Simulation summary

Within r²SCAN + Landauer transport, θ-CuAl2 (211) twin boundary with Ni replacing Cu (boundary loaded with 1.36 solute atoms per nm²) (remark: this method missed its lab check on pure metals' clean boundaries; may include another fault beside the boundary; may not be converged) is found to have a specific resistance added to the clean boundary's of 0.010 fΩ m², a specific resistance of 0.923 fΩ m², a mean electron reflection probability of 46.8 % and a Landauer conductance per area of 0.5065 ×10¹⁵ S/m².